## Re₂B in I4/mcm
r²SCAN results
net magnetization: 0.00 μB/atom

## TaBa₂O₃N in P4/nmm
PBE results
net magnetization: 0.00 μB/atom

## LaTi2PtAl5 in I4mm
r²SCAN results
net magnetization: 0.06 μB/atom

## FePtGe2 in Pmn21
r²SCAN results
net magnetization: 0.00 μB/atom

## Sr2CuTiO5 in P4/mmm
r²SCAN results
net magnetization: 0.00 μB/atom

## Rb2Co2O5 in C2/c
r2SCAN+U results
net magnetization: 0.00 μB/atom

## Lu3YO6 in C2/m
r2SCAN+rVV10 results
net magnetization: 0.00 μB/atom

## AuCsCl₂ in Pa-3
r²SCAN results
net magnetization: 0.00 μB/atom

## chalcopyrite zinc silicon diarsenide
r2SCAN+rVV10 results
net magnetization: 0.00 μB/atom

## Mn₄YB₄ in P4₂/nmc
r²SCAN results
net magnetization: 1.07 μB/atom

## lithium rhenate(VII) (LiReO₄) in P1
PBE results
net magnetization: 0.00 μB/atom

## Hg₃NaO₃I in R-3
r2SCAN+rVV10 results
net magnetization: 0.00 μB/atom

## manganese(II) selenite (MnSeO₃) in Pnma
r2SCAN+rVV10 results
net magnetization: 0.00 μB/atom

## BiK₆H₂Br in Pmn2₁
r2SCAN+rVV10 results
net magnetization: 0.00 μB/atom

## BiPbMgLi₅ in R3m
HSE06 results
net magnetization: 0.00 μB/atom

## Eu₂BO₃Br in P-3m1
PBE results
net magnetization: 2.00 μB/atom

## Cr₅NaS₈ in P2/m
r²SCAN results
net magnetization: 0.64 μB/atom

## Ca6WMoO12 in P-1
r²SCAN results
net magnetization: 0.00 μB/atom

## MnKS₂ in C2/c
r2SCAN+rVV10 results
net magnetization: 0.00 μB/atom

## Ga₈Np₃ in P6/mmm
r²SCAN results
net magnetization: 1.23 μB/atom

## Cr₂Ag₇F₉ in P-3
r²SCAN results
net magnetization: 0.00 μB/atom

## Y₃BaH₅ in P4/nmm
r²SCAN results
net magnetization: 0.00 μB/atom

## YTlSe₂ in R-3m
HSE06 results
net magnetization: 0.00 μB/atom

## SnMnLi₃P₃ in Pmmn
r²SCAN results
net magnetization: 0.00 μB/atom

## Eu₂SiN₃H in Immm
HSE06 results
net magnetization: 0.00 μB/atom

## Ni₂Co₂CeSi in Amm2
r²SCAN results
net magnetization: 0.35 μB/atom

## ordered K₀.₅Li₀.₅N₃ in I4/mcm
PBEsol results
net magnetization: 0.00 μB/atom

## KMg4P3 in R-3m
r2SCAN+rVV10 results
net magnetization: 0.00 μB/atom

## GaCuPd₂ in Fm-3m
r²SCAN results
net magnetization: 0.00 μB/atom

## magnesium ferrite (MgFe₂O₄) in R-3m
r²SCAN results
net magnetization: 0.00 μB/atom
lab value: MgFe2O4 (spinel, Fd-3m): saturation moment per atom = 0.157 μB

## NaIrS2 in R-3m
r2SCANh results
net magnetization: 0.00 μB/atom

## Cd₄Mg₂Na₃P₅ in P3m1
r²SCAN results
net magnetization: 0.00 μB/atom